First-principles data

With transition-state theory on HSE06-D3(BJ)//r2SCAN+rVV10, we obtain for the reaction O-H* + MoO2Cl2 → O-MoO2Cl* + HCl at a full inhibitor layer of acetic acid (bound by AcOH + OH* → C2H3O2* + H2O; 3.4 per nm²), less one molecule per cell, on amorphous SiO2 surface with an OH density of 4.1 nm⁻² (cell footprint 1.45 nm², gas pressure set to 10 Pa) (remark: not checked against measurements; one patch of a glass that a learned potential made; the separated products may be too high; the slab has a lower form; with estimated vibrations) an Arrhenius activation energy for product desorption into the gas phase at 400 °C of 0.31 eV and a log10(k_des/s⁻¹) of the gaseous product at 400 °C of 13.1.

With transition-state theory on HSE06-D3(BJ)//r2SCAN+rVV10, we obtain for the reaction [C4H9O3P]H* + Hf(NMe2)4 → [C4H9O3P]Hf(NMe2)3* + HNMe2 (Hf(NMe2)4 = tetrakis(dimethylamido)hafnium) at a full inhibitor layer of butylphosphonic acid (bound by BuPO3H2 + OH* → PC4H10O3* + H2O; 5.4 per nm²) on amorphous Al2O3 surface with an OH density of 7.2 nm⁻² (cell footprint 1.11 nm², gas pressure set to 10 Pa) (remark: not checked against measurements; a chelated product may be lower; a product has no bond to the surface, and might desorb; one patch of a glass that a learned potential made; other bonds change too; the reference layer relaxed to a lower form; the slab has a lower form; with estimated vibrations) an Arrhenius activation energy for product desorption into the gas phase at 250 °C of 0.52 eV and a log10(k_des/s⁻¹) of the gaseous product at 250 °C of 11.8.

With transition-state theory on optB88-vdW//r2SCAN+rVV10, we obtain for the reaction Mo(MeCp)(CO)2(NO) → Mo(MeCp)(CO)(NO)* + CO (Mo(MeCp)(CO)2(NO) = dicarbonyl(methylcyclopentadienyl)(nitrosyl)molybdenum) on a-Si3N4 surface bearing 4.3 NH2 groups and 4.3 NH groups per nm² (cell footprint 1.16 nm², gas pressure set to 10 Pa) (remark: not checked against measurements; its edge-sharing tetrahedra may be unusually reactive; one patch of a glass that a learned potential made; the slab has a lower form) an Arrhenius activation energy for product desorption into the gas phase at 250 °C of 0.15 eV and a log10(k_des/s⁻¹) of the gaseous product at 250 °C of 12.3.

With transition-state theory on optB88-vdW//r2SCAN+rVV10, we obtain for the reaction O-H* + HfCp(OMe)3 → O-Hf(C5H5)(OMe)2* + MeOH (HfCp(OMe)3 = (cyclopentadienyl)trimethoxohafnium) on amorphous HfO2 surface with an OH density of 6.7 nm⁻² (cell footprint 1.19 nm², gas pressure set to 10 Pa) (remark: not checked against measurements; includes a surface proton's move; one patch of a glass that a learned potential made) an Arrhenius activation energy for product desorption into the gas phase at 250 °C of 0.44 eV and a log10(k_des/s⁻¹) of the gaseous product at 250 °C of 12.7.